wurtzite indium monoantimonide, biaxially strained by -3% in the (0001) plane by rSCAN (remark: doubtful: the gap is so narrow that the bands may be crossed or inverted) => computed E_g (direct) 0.078 eV [measured: unstrained InSb (F-43m): band gap = 0.17 eV (298 K)]
ordered Ga0.875Al0.125S (P3m1), under uniaxial strain of +0.5% in the [11-20] direction by rVV10 => wavenumber of the lowest-lying optical phonon at the Brillouin zone centre (negative if imaginary) 15.30 cm⁻¹
Al4InCuO8 (F-43m) by r2SCANh => computed electronic band gap 1.24 eV
SbGa3Se4Te2 (Cm) by evGW@r2SCAN => computed E_g (direct) 2.172 eV
LaSi2TaO8 (I-4m2) by evGW0@PBEsol => computed E_g (direct) 5.287 eV
ZrBi2CaO6 (R3), at a pressure of 4.5 GPa by r2SCAN0 => computed electronic band gap 5.24 eV
YHfAl6 (P-6m2) by PET-OMat-S (machine-learned potential) => bulk modulus B 84 GPa
Ni4CuAgAl6 (C2/m), on the lattice of Ti4CuAgAl6 by MACE-MPA-0 (machine-learned potential) => wavenumber of the lowest-lying optical phonon at the Brillouin zone centre (negative if imaginary) -59.16 cm⁻¹
GeSi2 (P-3m1), (0001)-plane biaxial strain: +1%, cell clamped out of plane by r²SCAN => E_strained − E_unstrained 2.821 meV/atom, avg. in-plane stress (+ = tension) 2.216 GPa
Cs2ZnSiTe4 (I-42m) by GGA-PBEsol => E_form -0.59 eV/atom
BaZnO2 (Cmcm), on the lattice of SrZnO2 by DD-r2SCANH => computed electronic band gap 5.46 eV
AlInMgTe4 (I-4) by PET-MAD-S 1.6 (machine-learned potential) => volume per atom 34.7 Å^3/atom
Al2ZnGeO6 (R3) by GGA-PBEsol => computed E_g (direct) 3.526 eV
ordered SnSe0.75Te0.25 (Pmmm) by optB88-vdW (remark: doubtful: it includes the strain energy of another functional's geometry) => E_form -0.39 eV/atom
Ga11Al (Cm) by PET-OMAD-S (machine-learned potential) (remark: doubtful: the cell and its end members may not have kept one structure) => ΔE_mix vs. R-3m Ga and R-3m Al -4.600 meV/atom
PtLaSi (I4_1md) by r2SCAN+rVV10 => DOS near E_F (about ±0.2 eV) 0.604 states/eV per atom